Calculated properties

1. β-gallium(III) oxide (C2/m, monoclinic), F-Zn pair (F_O–Zn_Ga), charge +1, spin 1/2, on the Ga site with 4 O at a mean 1.84 Å and the O site with 3 Ga at a mean 1.91 Å, about C1 symmetry, nucleus: Ga with 4 O at 1.82 to 1.88 Å, 3.28 Å from the atom with the most spin: PBEsol on HSE06 geometries (remark: the isotropic part lacks core polarization) ⁶⁹Ga isotropic hyperfine coupling -31.1 MHz, axial hyperfine coupling constant b of ⁶⁹Ga (with A∥ = a + 2b) 0.78 MHz
2. zinc-blende GaAs (F-43m), Ga on As's site next to Si on As's site, charge +1, spin 1, about Cs symmetry, nucleus: Ga with 3 Ga at 2.55 to 2.59 Å, part of the defect and with the most spin: r²SCAN on HSE06 geometries (remark: the ground state is unsure; the isotropic part lacks core polarization; in a test radical the isotropic part was over 25% off the all-electron value) ⁶⁹Ga isotropic hyperfine coupling -181 MHz, axial hyperfine coupling constant b of ⁶⁹Ga (with A∥ = a + 2b) -38.7 MHz